DFT results

Carbon at the nitrogen position in sinoite (Si2N2O) (defect charge 0, electron spin 1/2, point symmetry ~C1) was studied in r2SCAN on HSE06 geometries, where its net spin on all the C atoms equals 0.79 electrons, its net spin on all the N atoms equals 0.10 electrons, its net spin on all the O atoms equals 0.07 electrons and its net spin on all the Si atoms equals 0.04 electrons.

A defect pair of a missing silicon atom and interstitial fluorine in 4H-SiC (P6_3mc) (4H host, nearly Cs-symmetric S = 1/2 center at the silicon k site, net charge -2) was studied in PBEsol on HSE06 geometries, where its net spin on all the C atoms equals 0.88 electrons, its net spin on all the F atoms equals 0.04 electrons and its net spin on all the Si atoms equals 0.08 electrons.

A defect pair of carbon at the oxygen position and magnesium at the silicon position in alpha-quartz SiO2 (q = 0, S = 1, approximate C1 symmetry) was studied in DD-PBE0 on HSE06 geometries (remark: the ground state is unsure), where its net spin on all the C atoms equals 1.60 electrons, its net spin on all the Mg atoms equals 0.01 electrons, its net spin on all the O atoms equals 0.29 electrons and its net spin on all the Si atoms equals 0.10 electrons.

Interstitial carbon in monoclinic HfO2 (P2_1/c) (defect charge -1, electron spin 1/2, point symmetry ~C1) was studied in r2SCAN on HSE06 geometries (remark: this charge is never the stable one), where its net spin on all the C atoms equals 0.59 electrons, its net spin on all the Hf atoms equals 0.10 electrons and its net spin on all the O atoms equals 0.31 electrons.

C on Si's site next to Sb on Si's site in diamond cubic Si (Fd-3m) (charge 0, spin 1/2, about C3v symmetry) was studied in DFT-HSE06, where its net spin on all the C atoms equals 0.31 electrons, its net spin on all the Sb atoms equals 0.14 electrons and its net spin on all the Si atoms equals 0.55 electrons.

O on C's site next to a vacancy of C in C (Fd-3m) (charge -2, spin 1, about Cs symmetry) was studied in PBEsol on HSE06 geometries, where its net spin on all the C atoms equals 1.98 electrons and its net spin on all the O atoms equals 0.02 electrons.

Within DD-PBE0 on HSE06 geometries, a defect pair of carbon at the silicon position and interstitial oxygen in beta-Si3N4 (P6_3/m) (defect charge -1, electron spin 1/2, point symmetry ~C1) (remark: this charge is never the stable one) is found to have a net spin on all the C atoms of 0.00 electrons, a net spin on all the N atoms of 0.98 electrons, a net spin on all the O atoms of 0.00 electrons and a net spin on all the Si atoms of 0.02 electrons.

C on O's site next to interstitial H in monoclinic ZrO2 (P21/c) (charge 0, spin 1/2, on the O site with 3 Zr at a mean 2.09 Å, about C1 symmetry) was studied in DD-PBE0 on HSE06 geometries (remark: this charge is never the stable one), where its net spin on all the C atoms equals 0.68 electrons, its net spin on all the H atoms equals 0.06 electrons, its net spin on all the O atoms equals 0.18 electrons and its net spin on all the Zr atoms equals 0.08 electrons.

A defect pair of carbon at the oxygen position and fluorine at the oxygen position in β-Ga2O3 (C2/m) (defect charge 0, S = 1/2, O positions (3 × Ga, d_avg = 1.91 Å) and (3 × Ga, d_avg = 1.87 Å), ~C1 point symmetry) was studied in PBEsol on HSE06 geometries (remark: this charge is never the stable one), where its net spin on all the C atoms equals 0.77 electrons, its net spin on all the F atoms equals 0.01 electrons, its net spin on all the Ga atoms equals 0.04 electrons and its net spin on all the O atoms equals 0.19 electrons.